Simulation summary

With rev-vdW-DF2, we obtain for CH3C(CH3)NH(ads) on Mo(110) (remark: this method missed its lab check on binding energies) a harmonic ΔG_ads at 200 °C, 10 Pa of -0.75 eV, a harmonic ΔG_ads at 300 °C, 10 Pa of -0.46 eV and a harmonic ΔG_ads at 400 °C, 10 Pa of -0.18 eV.

Calculations on the etch step *ReCl + *Cl → ReCl2(g) (the Re is an adatom, and takes Cl from the terrace) on Re(0001) with its terrace covered by 3.8 Cl per nm² (1.05 nm² surface cell) with RPBE//r2SCAN+rVV10 (remark: not checked against measurements; a higher saddle may lie on the way; the open-shell product is less sure) yield an overall energy barrier, desorption included (largest energy rise from any state to any later state) of 4.53 eV.

With r²SCAN, we obtain for the O_i-C_i complex in 4H-silicon carbide (4H polytype, charge +1, Cs symmetry, local vibrational mode: the highest of 4, mainly a stretch of C-C) a ν_harm of 1436 cm^-1, an ω_harm (¹²C → ¹³C at the defect's C) of 1397 cm^-1, a harmonic wavenumber after ¹⁶O → ¹⁸O isotopic substitution of the defect's oxygen of 1435 cm^-1 and a harmonic frequency with one ¹²C atom 1.43 Å from the defect's C replaced by ¹³C of 1424 cm^-1.

With PBEsol, we obtain for carbon atoms inserted at random interstitial positions in rhodium aluminide (RhAl) (space group Pm-3m, no. 221) (2.8 defects per 100 lattice sites) (remark: a cell changed shape, which a film might not allow) a density of states at the Fermi level of 0.37 states/(eV atom).

Calculations on gaseous AsEt2 (name: diethylarsenic) with CCSD(T)//ωB97X-D3(BJ) yield an adiabatic ionisation potential (AIP) of 7.47 eV.

Calculations on Te on Si's site next to interstitial N in diamond cubic Si (space group Fd-3m) (charge +1, Cs symmetry, local vibrational mode: the highest of 3) with PBEsol at r2SCAN's lattice yield a harmonic mode frequency ω (64-site supercell, Brillouin zone sampled at one point) of 1015 cm^-1.

Calculations on C2H6* → C2H5* + H* on Al/Sc-terminated Al3Sc(111) with harmonic transition-state theory on rev-vdW-DF2 (remark: this method missed its lab check on barriers) yield a lg(k_fwd/s⁻¹) at 200 °C of -0.1, a lg(k_fwd/s⁻¹) at 300 °C of 2.0, a lg(k_fwd/s⁻¹) at 400 °C of 3.6, a log10 kb (s⁻¹ per site, unit coverages) at 300 °C of 3.5 and a log10 of the probability of reaction per surface impingement from the gas at 300 °C of -9.9.

Calculations on C_Al in wurtzite aluminum nitride (space group P6_3mc, no. 186) (most stable configuration of each charge state) with DD-r2SCAN (remark: not checked against measurements) yield a lowest principal value of the defect elastic dipole, q = -1, Fermi energy at the valence-band maximum (expansion positive) of -16.2 eV, a middle eigenvalue of the elastic dipole tensor, charge state -1, EF at the valence band maximum (positive for lattice expansion) of -10.4 eV and a maximum principal elastic dipole, charge -1, EF − E_VBM = 0 (positive for expansion) of 6.9 eV.

Calculations on the reaction of Si(OH)3–OSi(OH)3 (model compound for SiO2) with H3PO4 and the H3O⁺ ion that cleaves the Si–O linkage in water (3 more waters included explicitly, 1 mol dm⁻³ etchant with its components already associated, proceeds associatively) with LC-ωPBE-D3(BJ)/SMD//B3LYP-D4 (remark: this method missed its lab check) yield a reactant-complex free energy at 25 °C, referenced to the free reactants of 17.7 kJ mol⁻¹, a Gibbs energy of activation for TS1 measured from the separated reactants (Si-O formation and H transfer, 25 °C) of 59.4 kJ mol⁻¹, a Gibbs free energy of the intermediate (adduct) relative to the separated reactants at 25 °C of 27.7 kJ mol⁻¹, a free energy of the second transition state (Si–O bond breaking and 2 hydrogen transfers) with respect to the isolated reactants at 25 °C of 57.7 kJ mol⁻¹ and a Gibbs free energy change from the separated reactants to the product complex at 25 °C of 26.8 kJ mol⁻¹.

Calculations on the reaction C2H6* → C2H5* + H* on Rh(111) with RPBE//rev-vdW-DF2 (remark: not checked against measurements) yield a ΔEr (each adsorbed species calculated separately) of 0.33 eV.

With r2SCAN on r2SCAN+rVV10 geometries, we obtain for one Ne atom in SiOCN glass (H atomic fraction 11%, model stoichiometry Si40O40N18C10H14) (remark: not checked against measurements; the glass is a bond-switching model; in some cells the top is approximate, as no saddle converged) an activation energy for permeation, from the gas phase to the top of the easiest path through the glass (median of 5 cells) of 0.38 eV and a migration barrier from the lowest-energy site to the highest saddle point on the most favorable path through the glass, median across 5 simulation cells of 0.44 eV.

Calculations on Ag on Cd's site in wurtzite CdS (space group P63mc) (in the growth that favours it most, with chemical potentials relative to the elements of -0.12 eV for Ag and -1.49 eV for Cd) with r2SCAN+rVV10 with HSE06 band edges (remark: an unsure finite-size correction; not checked against measurements) yield a defect formation energy of the +3 charge state for EF at the valence band edge of 1.79 eV.